With SG4, we obtain for the (010) surface of TiW2AgAl5 [Fmm2] (13.5 Å film) (remark: doubtful: it includes the strain energy of another functional's geometry) a specific surface energy of 1.95 J m-2.
Calculations on a sheet of PdSnS4 [P2/m] (1 layer) with HSE12s (remark: doubtful: this k-mesh is coarse for a metal) yield an ionization potential (IP) of 7.04 eV.
With DFT (PBEsol), we obtain for a V_{Co}^× center in hexagonal W2Rh3Co3 [P-6m2, No. 187] (24 atoms per supercell) an average displacement of first-nearest-neighbor atoms away from the defect site of -0.004 angstrom and a greatest distance moved by any host atom of 0.056 angstrom.
Calculations on orthorhombic W3MoGeSi7 [Imm2, No. 44] with hybrid DFT (HSE06) yield a density of states within about 0.4 eV of the Fermi energy of 0.071 states/eV per atom.
With HISS, we obtain for a V_{Mg}^× center in tetragonal MgAu5As [P4/mmm, No. 123] (28 atoms per supercell) a density of states within about 0.4 eV of the Fermi energy of 0.295 states/eV per atom.
Calculations on a neutral Fe vacancy (site 3 of 4) in Fe11Co5 [P4/mmm] (32-atom cell) with r2SCAN+rVV10 yield a density of states within about 0.4 eV of the Fermi energy of 0.393 states/eV per atom, a spin polarization ratio near the Fermi energy of -34.63 %, a total spin moment ms of the cell of 75.62 Bohr magnetons and a largest local magnetic moment (spin contribution) of 3.036 Bohr magnetons.
With MVS, we obtain for a (1 0 0)-oriented monoclinic CuIrS2 surface [P2/m, No. 10] (d_slab = 5.9 Å) a calculated band gap of 1.13 eV.
With hybrid DFT (HSE06), we obtain for an Al_{Fe} center in tetragonal YFe2Ge2 [I4/mmm, No. 139] (1/10 substitution) a density of states within about 0.4 eV of the Fermi energy of 0.286 states/eV per atom, a spin polarization ratio near the Fermi energy of -22.35 %, a total spin moment ms of the cell of 23.37 Bohr magnetons and a largest local magnetic moment (spin contribution) of 2.898 Bohr magnetons.
Calculations on the (0001) surface of InCrO3 [R-3] (9.4 Å film) with DFT (PBEsol) yield a specific surface energy of 1.07 J m-2.
With DFT (r2SCAN), we obtain for a (1 1 0)-oriented tetragonal CoPt4Ni surface [P4/mmm, No. 123] (d_slab = 7.7 Å) a magnetic moment per atom of 0.76 Bohr magnetons per atom.
Calculations on orthorhombic Mg6ZnGa [Amm2, No. 38] with AM05 yield a density of states within about 0.4 eV of the Fermi energy of 0.360 states/eV per atom.
Calculations on a Pt_{Rh} center (9-fold site) in hexagonal YRh4Ga6 [P-6m2, No. 187] (1/12 substitution) with DFT (PBEsol) yield a substitution energy of -0.29 eV.
Calculations on Au2HgSiSTeSe2 [Cm] with DFT (LDA) yield a calculated band gap of 0.00 eV.
Calculations on tetragonal Zr4MnRh3 [P4/mmm, No. 123] with MACE-MPA-0 (machine-learned potential) (remark: without LO-TO splitting) yield an ω_max(Γ) of 201 1/cm.
Calculations on a (3 1 1)-oriented fluorite calcium difluoride surface (d_slab = 8.2 Å) with DFT (PBEsol) yield a calculated band gap of 5.64 eV. As measured, bulk CaF2 (Fm-3m) has a band gap of 12.0 eV (approximate value).
Calculations on a (1 0 0)-oriented orthorhombic Ca2CdSb2 surface [Pnma, No. 62] (d_slab = 10.7 Å) with r2SCAN+rVV10 (remark: doubtful: it includes the strain energy of another functional's geometry) yield a specific surface energy of 0.55 J m-2.